An atomically thin sheet of ordered InSe0.5S0.5 (two layers, parallel, Se over S) was studied in HSE06@PBE, where its calculated lowest direct band-gap energy E_dir equals 2.071 eV.

An atomically thin sheet of molybdenum ditelluride was studied in HSE06, where its calculated lowest direct band-gap energy E_dir equals 1.646 eV.

Within r2SCAN, an atomically thin sheet of SnSb2Se2Te2 is found to have a calculated lowest direct band-gap energy E_dir of 0.493 eV.

An atomically thin sheet of WSeTe (two layers, turned 180°, Te over a hollow) was studied in HSE06@PBE, where its calculated lowest direct band-gap energy E_dir equals 1.460 eV.

An atomically thin sheet of HfSTe (two layers, parallel, S over Hf) was studied in PBE (remark: doubtful: the gap is so narrow that the bands may be crossed or inverted), where its calculated lowest direct band-gap energy E_dir equals 0.561 eV.

Within vdW-DF-cx, an atomically thin sheet of molybdenum disulfide (two layers, parallel, S over S) is found to have a calculated lowest direct band-gap energy E_dir of 1.780 eV.

Within PBE+D3(BJ), a sheet of InTe is found to have a calculated lowest direct band-gap energy E_dir of 1.679 eV.

A sheet of Bi2SeTe2 was studied in LDA, where its calculated lowest direct band-gap energy E_dir equals 1.143 eV.